DFT results

With HSE06 ΔSCF on r2SCAN+rVV10 geometries, we obtain for fluorinated anatase TiO2(001), with 4.7 terminal F per nm² (remark: its lab check passed, but had no case like this; the real surface's full reconstruction is left out; its calibration, in a metal, may not carry over) an E_B(Ti 2p3/2) (interior site ~5 Å deep, E_vac = 0, calibrated to one experimental line) of 464.73 eV. Calculations on an isolated pair of neutral In and Pb atoms (lowest electronic state found, positive if the Pb end is positive) with scalar-relativistic r2SCAN yield a μ at 0.9 Å separation of -6.34 D, a μ at 1 Å separation of -1.26 D, a μ at 1.1 Å separation of -0.05 D, a μ at 1.2 Å separation of -0.16 D, a μ at 1.3 Å separation of 0.18 D and a μ at 1.4 Å separation of 0.13 D. With r2SCAN, we obtain for wurtzite Al0.67Sc0.33N with 16.7% La on the cation sublattice (no applied stress, one quasirandom Al24Sc16La8N48 supercell, lowest-energy route found for polarity inversion of 48 f.u., path unconstrained) (remark: not checked against measurements) an energy barrier to polarisation reversal, ΔE_b of 33.0 meV per formula unit. With scalar-relativistic r2SCAN, we obtain for an isolated neutral Ga–Kr atom pair (in the lowest electronic state located) an energy difference ΔE between the second-lowest and lowest electronic configurations found at a separation of 2.8 Å of 0.83 eV, an energy difference ΔE between the second-lowest and lowest electronic configurations found at a separation of 3 Å of 0.57 eV and an energy difference ΔE between the second-lowest and lowest electronic configurations found at a separation of 3.25 Å of 0.35 eV.